First-principles data

We ran rev-vdW-DF2 on r2SCAN+rVV10 geometries on the reaction Si-O + HCl → Si-Cl + H-O of one molecule with one Si-O bond in porous organosilicate glass (SiCOH) with two methyl groups to three Si (modelled as Si27C18O45H54) (at one 1.63 Å bond picked for a low product, with the attacked Si bonded to 3 O and 1 C, and the leaving O to 2 Si at an angle of 151° to the bond) (remark: not checked against measurements; the glass is a bond-switching model) and found that its energy of the pre-reaction complex relative to the gas-phase molecule and the bare glass is -0.34 eV.

When the reaction Si-O + H2 → Si-H + H-O of one molecule with one Si-O bond in organosilicate glass (SiCOH) with 25% of its bridges as Si-CH₂-Si (Si₃₂C₁₆O₄₈H₃₂ model) (scissile bond of 1.62 Å chosen to give a low-energy product, attacked Si center 4-fold coordinated by O, departing O 2-fold by Si with a bond angle of 162°) is calculated with PBE0-D3(BJ) on r2SCAN+rVV10 geometries (remark: not checked against measurements; the glass is a bond-switching model), the energy of the pre-reaction complex relative to the gas-phase molecule and the bare glass is -0.10 eV.

When the reaction Si-H + HF → Si-F + H2 of one molecule with one Si-H bond in Si₄₄N₆₂H₂₆ model of a-SiN:H with 20% hydrogen content (for one 1.48 Å bond picked to give a low-energy transition state, where H bonded to 1 Si is displaced from a four-coordinate Si (H at 1.48 Å, N at 1.69, 1.72 and 1.78 Å)) is calculated with rev-vdW-DF2 on r2SCAN+rVV10 geometries (remark: not checked against measurements; the glass is a bond-switching model), the energy of the pre-reaction complex relative to the gas-phase molecule and the bare glass is -0.83 eV.

When the reaction Si-N + HF → Si-F + H-N of one molecule with one Si-N bond in glassy Si₂N₂O (one typical 1.75 Å Si–N bond, bonded neighbours: 1 O and 3 N for the target Si, 3 Si for the outgoing N, whose back-bonds lie at 87° and 134° to the bond) is calculated with r2SCAN+rVV10 (remark: not checked against measurements; a learned potential made the glass), the energy of the pre-reaction complex relative to the gas-phase molecule and the bare glass is -0.61 eV.

We ran PBE0-D3(BJ) on r2SCAN+rVV10 geometries on the reaction Si-O + HCl → Si-Cl + H-O of one molecule with one Si-O bond in H-free a-SiO_xC_y with 9 at.% C (cell composition Si₄₂C₁₀O₆₄) (attack on Si bonded to 3 O and 1 C, cleaving one typical 1.67 Å bond to O that bridges 2 Si at 131°) (remark: not checked against measurements; the glass is a bond-switching model) and found that its energy of the pre-reaction complex relative to the gas-phase molecule and the bare glass is -0.54 eV.

When the reaction P=O + NH3 → P(NH2)-OH of one molecule with one P=O bond in borophosphosilicate glass (BPSG) with 3 B and 2 P atoms per 14 Si atoms (Si₂₈B₆P₄O₇₅ cell) (at one 1.45 Å bond picked for a low transition state, with the attacked P bonded to O at 1.45, O at 1.56, O at 1.57 and O at 1.58 Å, and the double bond's O to P at 1.45 Å, the 2nd of 2 such) is calculated with r2SCAN+rVV10 (remark: not checked against measurements; the glass is a bond-switching model), the energy of the pre-reaction complex relative to the gas-phase molecule and the bare glass is -0.46 eV.

When the reaction Si-C + H2 → Si-H + H-C of one molecule with one Si-C bond in amorphous Si₄₀C₄₄H₆₀ (SiC:H, [H] = 42 at.%) (attack at Si in 4-fold C coordination, breaking a typical 1.88 Å bond to C, which has 2 H and 2 Si nearest neighbors and bond angles of 107°, 108° and 111° with that bond) is calculated with rev-vdW-DF2 on r2SCAN+rVV10 geometries (remark: not checked against measurements; the glass is a bond-switching model), the energy of the pre-reaction complex relative to the gas-phase molecule and the bare glass is -0.12 eV.

When the reaction Ge-O + H2O → Ge-OH + H-O of one molecule with one Ge-O bond in glassy GeO₂ (for cleavage of one 1.75 Å bond selected for a low transition-state energy, where the attacked Ge has 4 O neighbors and the departing O has 2 Ge neighbors, with an Ge–O–Ge angle of 126°) is calculated with r2SCAN on r2SCAN+rVV10 geometries (remark: not checked against measurements; a learned potential made the glass), the energy of the pre-reaction complex relative to the gas-phase molecule and the bare glass is -0.60 eV.

We ran PBE0-D3(BJ) on r2SCAN+rVV10 geometries on the reaction Ti-O + H2O → Ti-OH + H-O of one molecule with one Ti-O bond in amorphous TiO2 (at one 2.02 Å bond picked as typical, with the attacked Ti bonded to 6 O, and the leaving O to 3 Ti at angles of 101° and 138° to the bond) (remark: not checked against measurements; a learned potential made the glass; other bonds change too; the search is unsure in glasses with a metal) and found that its energy of the pre-reaction complex relative to the gas-phase molecule and the bare glass is 1.17 eV.

When the reaction Si-O + H2O → Si-OH + H-O of one molecule with one Si-O bond in glassy Al₂SiO₅ (single site chosen for a low-energy product: bond length 1.61 Å, Si under attack bound to 4 O, departing O bound to 1 Si and 1 Al with a bond angle of 113°) is calculated with r2SCAN on r2SCAN+rVV10 geometries (remark: not checked against measurements; a learned potential made the glass; other bonds change too; the search is unsure in glasses with a metal), the energy of the pre-reaction complex relative to the gas-phase molecule and the bare glass is -1.50 eV.

When the reaction Si-O + H2O → Si-OH + H-O of one molecule with one Si-O bond in glassy MgSiO₃ (local environment of one typical 1.62 Å bond: 4 O around the attacked Si, 1 Si and 2 Mg around the leaving O, whose remaining bonds make 98° and 130° with that bond) is calculated with r2SCAN+rVV10 (remark: not checked against measurements; a learned potential made the glass; other bonds change too; the search is unsure in glasses with a metal), the energy of the pre-reaction complex relative to the gas-phase molecule and the bare glass is -1.20 eV.

When the reaction Si-C + H2O → Si-OH + H-C of one molecule with one Si-C bond in a-SiCN:H with 21 at.% H (modeled as Si₄₆N₃₂C₂₆H₂₈) (at one 1.92 Å bond picked as typical, with the attacked Si bonded to 1 H, 1 N and 2 C, and the leaving C to 4 Si at angles of 97°, 111° and 119° to the bond) is calculated with rev-vdW-DF2 on r2SCAN+rVV10 geometries (remark: not checked against measurements; the glass is a bond-switching model; this glass's gap and easiest reactions may be those of defects), the energy of the pre-reaction complex relative to the gas-phase molecule and the bare glass is -0.49 eV.

We ran r2SCAN on r2SCAN+rVV10 geometries on the reaction Si-CH3 + H2O → Si-OH + CH4 of one molecule with one Si-CH3 bond in OSG network (SiCOH) of composition Si₂₂C₂₂O₃₃H₆₆ with as many CH3 groups as silicon atoms (attack at the Si of one SiO3C1 unit, 1.83 Å bond picked for low final-state energy, leaving C attached to 3 H and 1 Si at 108°, 111° and 113° to this bond) (remark: not checked against measurements; the glass is a bond-switching model) and found that its energy of the pre-reaction complex relative to the gas-phase molecule and the bare glass is 0.05 eV.

We ran PBE0-D3(BJ) on r2SCAN+rVV10 geometries on the reaction Si-O + H2O → Si-OH + H-O of one molecule with one Si-O bond in amorphous La2Si2O7 (at one 1.59 Å bond picked for a low transition state, with the attacked Si bonded to 4 O, and the leaving O to 1 Si and 2 La at angles of 105° and 141° to the bond) (remark: not checked against measurements; a learned potential made the glass; other bonds change too; the search is unsure in glasses with a metal) and found that its energy of the pre-reaction complex relative to the gas-phase molecule and the bare glass is -0.53 eV.

We ran r2SCAN+rVV10 on the reaction P=O + HF → P(F)-OH of one molecule with one P=O bond in phosphosilicate glass with one P to eight Si (modelled as Si32P4O74) (at one 1.45 Å bond picked for a low transition state, with the attacked P bonded to 4 O, and the double bond's O to 1 P) (remark: not checked against measurements; the glass is a bond-switching model) and found that its energy of the pre-reaction complex relative to the gas-phase molecule and the bare glass is -0.67 eV.

We ran r2SCAN+rVV10 on the reaction Si-N + H2 → Si-H + H-N of one molecule with one Si-N bond in glassy Si₃N₄ (for one representative 1.75 Å Si–N bond, attacked Si coordinated by 4 N, leaving N by 3 Si, at 113° and 123° to the breaking bond) (remark: not checked against measurements; a learned potential made the glass) and found that its energy of the pre-reaction complex relative to the gas-phase molecule and the bare glass is 0.96 eV.

When the reaction Si-CH3 + NH3 → Si-NH2 + CH4 of one molecule with one Si-CH3 bond in hydrogenated amorphous silicon carbonitride (SiCN:H) with 39% H (modelled as Si36N22C28H54) (at one 1.87 Å bond picked as typical, with the attacked Si bonded to 1 N and 3 C, and the leaving C to 3 H and 1 Si at angles of 105°, 113° and 116° to the bond) is calculated with rev-vdW-DF2 on r2SCAN+rVV10 geometries (remark: not checked against measurements; the glass is a bond-switching model), the energy of the pre-reaction complex relative to the gas-phase molecule and the bare glass is 1.36 eV.

When the reaction Si-Si + H2 → Si-H + H-Si of one molecule with one Si-Si bond in hydrogenated amorphous Si network (H₁₂Si₁₀₈) in which 10% of the atoms are H (at one 2.34 Å bond selected for its low-energy transition state, attacked Si coordinated to 4 Si, leaving Si to 4 Si at 93°, 104° and 139° to that bond) is calculated with PBE0-D3(BJ) on r2SCAN+rVV10 geometries (remark: not checked against measurements; a learned potential made the glass; some cells of the glass have a lower form), the energy of the pre-reaction complex relative to the gas-phase molecule and the bare glass is 0.09 eV.

We ran r2SCAN+rVV10 on the reaction Si-O + H2O → Si-OH + H-O of one molecule with one Si-O bond in borosilicate glass with four B to 15 Si (modelled as Si30B8O72) (at one 1.63 Å bond picked as typical, with the attacked Si bonded to 4 O, and the leaving O to 2 Si at an angle of 124° to the bond) (remark: not checked against measurements; the glass is a bond-switching model) and found that its energy of the pre-reaction complex relative to the gas-phase molecule and the bare glass is -0.61 eV.

We ran rev-vdW-DF2 on r2SCAN+rVV10 geometries on the reaction Si-O + H2O → Si-OH + H-O of one molecule with one Si-O bond in amorphous SiO₂ (densified) (for one representative 1.62 Å Si–O bond, attacked Si coordinated by 4 O, leaving O by 2 Si, Si–O–Si angle 137°) (remark: not checked against measurements; the glass is a bond-switching model; other bonds change too) and found that its energy of the pre-reaction complex relative to the gas-phase molecule and the bare glass is -0.31 eV.

We ran rev-vdW-DF2 on r2SCAN+rVV10 geometries on the reaction Hf-O + H2O → Hf-OH + H-O of one molecule with one Hf-O bond in glassy HfO₂ (single 2.08 Å bond picked for low TS energy, attacked Hf 6-fold coordinated by O, leaving O 3-fold coordinated by Hf with its other bonds at 106° and 147° to this one) (remark: not checked against measurements; a learned potential made the glass; other bonds change too; the search is unsure in glasses with a metal) and found that its energy of the pre-reaction complex relative to the gas-phase molecule and the bare glass is -1.09 eV.

We ran PBE0-D3(BJ) on r2SCAN+rVV10 geometries on the reaction Mg-O + H2O → Mg-OH + H-O of one molecule with one Mg-O bond in glassy MgAl₂O₄ (attack at Mg in 5-fold O coordination, breaking a typical 2.2 Å bond to O, which has 2 Al and 2 Mg nearest neighbors and bond angles of 90°, 95° and 106° with that bond) (remark: not checked against measurements; a learned potential made the glass; other bonds change too; the search is unsure in glasses with a metal) and found that its energy of the pre-reaction complex relative to the gas-phase molecule and the bare glass is 0.83 eV.

When the reaction Si-OH + H2O → Si-OH + H2O of one molecule with one Si-OH bond in amorphous SiO₂ network averaging 1/6 OH group per Si atom (model stoichiometry Si₃₆O₇₅H₆) (single typical site, bond length 1.61 Å, target Si coordination: 4 O, leaving O coordination: 1 H and 1 Si, angle to the bond at O: 127°) is calculated with rev-vdW-DF2 on r2SCAN+rVV10 geometries (remark: not checked against measurements; the glass is a bond-switching model), the energy of the pre-reaction complex relative to the gas-phase molecule and the bare glass is -0.48 eV.

We ran r2SCAN+rVV10 on the reaction Si-C + H2O → Si-OH + H-C of one molecule with one Si-C bond in amorphous SiOCN with 11% H (modelled as Si40O40N18C10H14) (at one 1.88 Å bond picked as typical, with the attacked Si bonded to 2 O, 1 N and 1 C, and the leaving C to 4 Si at angles of 105°, 111° and 122° to the bond) (remark: not checked against measurements; the glass is a bond-switching model) and found that its energy of the pre-reaction complex relative to the gas-phase molecule and the bare glass is -0.43 eV.

When the reaction B-C + HF → B-F + H-C of one molecule with one B-C bond in SiBCN glass (H atomic fraction 8%, model stoichiometry Si₂₈B₂₄N₅₄C₈H₁₀) (attack on B bonded to 2 N and 1 C, at one 1.59 Å bond chosen for a low-energy TS, the leaving C linked to 3 B and 1 Si with angles of 99°, 116° and 126° to that bond) is calculated with r2SCAN+rVV10 (remark: not checked against measurements; the glass is a bond-switching model; this glass's gap and easiest reactions may be those of defects), the energy of the pre-reaction complex relative to the gas-phase molecule and the bare glass is -0.82 eV.

We ran r2SCAN on r2SCAN+rVV10 geometries on the reaction Si-CH3 + HF → Si-F + CH4 of one molecule with one Si-CH3 bond in organosilicate glass (SiCOH) with one methyl group to three Si (modelled as Si30C10O55H30) (at one 1.83 Å bond picked as typical, with the attacked Si bonded to 3 O and 1 C, and the leaving C to 3 H and 1 Si at angles of 110°, 111° and 112° to the bond) (remark: not checked against measurements; the glass is a bond-switching model) and found that its energy of the pre-reaction complex relative to the gas-phase molecule and the bare glass is -0.35 eV.

We ran PBE0-D3(BJ) on r2SCAN+rVV10 geometries on the reaction Ta-O + NH3 → Ta-NH2 + H-O of one molecule with one Ta-O bond in glassy Ta₂O₅ (for one representative 2.13 Å Ta–O bond, attacked Ta coordinated by 6 O, leaving O by 3 Ta, at 98° and 147° to the breaking bond) (remark: not checked against measurements; a learned potential made the glass; the search is unsure in glasses with a metal) and found that its energy of the pre-reaction complex relative to the gas-phase molecule and the bare glass is -0.01 eV.

When the reaction Ti-O + H2O → Ti-OH + H-O of one molecule with one Ti-O bond in glassy SrTiO₃ (one typical site, d(Ti–O) = 1.78 Å, ∠Ti–O–X = 99°, 108° and 133° to this bond, attacked Ti coordination 4 O, leaving O coordination 1 Ti + 3 Sr) is calculated with rev-vdW-DF2 on r2SCAN+rVV10 geometries (remark: not checked against measurements; a learned potential made the glass; other bonds change too; the search is unsure in glasses with a metal), the energy of the pre-reaction complex relative to the gas-phase molecule and the bare glass is -0.51 eV.

When the reaction La-O + NH3 → La-NH2 + H-O of one molecule with one La-O bond in amorphous LaAlO3 (at one 2.79 Å bond picked for a low transition state, with the attacked La bonded to 6 O, and the leaving O to 4 La at angles of 87°, 127° and 130° to the bond) is calculated with rev-vdW-DF2 on r2SCAN+rVV10 geometries (remark: not checked against measurements; a learned potential made the glass; other bonds change too; the search is unsure in glasses with a metal), the energy of the pre-reaction complex relative to the gas-phase molecule and the bare glass is -0.72 eV.

When the reaction Si-O + NH3 → Si-NH2 + H-O of one molecule with one Si-O bond in amorphous silicon oxyfluoride (SiOF) whose F atomic fraction is 7% (represented by Si₃₆F₈O₆₈) (for one representative 1.62 Å Si–O bond, attacked Si coordinated by 4 O, leaving O by 2 Si, Si–O–Si angle 142°) is calculated with r2SCAN on r2SCAN+rVV10 geometries (remark: not checked against measurements; the glass is a bond-switching model; other bonds change too), the energy of the pre-reaction complex relative to the gas-phase molecule and the bare glass is -0.08 eV.

When the reaction Al-O + H2 → Al-H + H-O of one molecule with one Al-O bond in amorphous Al2O3 (at one 1.83 Å bond picked as typical, with the attacked Al bonded to 5 O, and the leaving O to 3 Al at angles of 98° and 107° to the bond) is calculated with rev-vdW-DF2 on r2SCAN+rVV10 geometries (remark: not checked against measurements; a learned potential made the glass; the search is unsure in glasses with a metal), the energy of the pre-reaction complex relative to the gas-phase molecule and the bare glass is 1.20 eV.

We ran PBE0-D3(BJ) on r2SCAN+rVV10 geometries on the reaction Zn-O + H2O → Zn-OH + H-O of one molecule with one Zn-O bond in glassy InGaZnO₄ (one scissile bond of 2.05 Å picked for a low-energy TS, attacked Zn centre bearing 4 O, departing O bearing 2 Ga and 2 Zn at 99°, 113° and 126° to the scissile bond) (remark: not checked against measurements; a learned potential made the glass; other bonds change too; the search is unsure in glasses with a metal) and found that its energy of the pre-reaction complex relative to the gas-phase molecule and the bare glass is -1.08 eV.